Simulation summary

Within HSE06, an interstitial Si atom in In4AsP3 in P-43m (alloy with ordered site occupancies) (remark: the guest may have taken a host atom's site; this charge state isn't settled) is found to have a nearest-neighbour Si–P distance, charge state +4 of 2.28 angstrom.
A Si substitutional on B in zincblende BP was studied in HSE06, where its nearest-neighbour Si–P distance, charge state +1 equals 2.15 angstrom and its Si displacement from the ideal lattice site, charge state +1 equals 0.02 angstrom.